Computed values

BaSb2 (#12) was studied in DFT (PBE), where its shortest Ba–X distance (X any atom) equals 3.699 Å.